DFT results

## LaFe5Al7 (C2, #5), Pb incorporated on the Al sublattice (next to 7 Al, 6 Fe and 1 La), 1 of 14 replaced
MVS results
average DOS within approximately ±0.4 eV of the Fermi level: 0.491 states/eV per atom
spin polarization near the Fermi level: -43.16 %
total magnetization of the cell: 23.54 Bohr magnetons
maximum local spin moment: 2.758 Bohr magnetons

## Sr2FeReO6(1 0 0) surface (I4/m, #87), film 5.5 angstroms in thickness
PBEsol results
remark: doubtful
surface formation energy: 0.98 J/m²